DFT results

Formula & System & Method & Remark & Shortest F-Hf bond distance [Å] & Length of the longest fluorine–hafnium bond [Å] \\
\hline
fluorinated m-HfO$_2$(-111) at a coverage of 18.3 F atoms nm⁻² & surface F atom (bonded to 3 Hf; 3.6 Å below the adsorbate-free surface's top heavy atom; one of 2 alike) beside intact adsorbed HfI4, adsorbate coverage of 0.76 per nm² & r2SCAN+rVV10 & the surface is metastable, as it has a lower form; at best metastable, as a reacted form is lower; a bond of the surface opens & 2.16 & 2.55 \\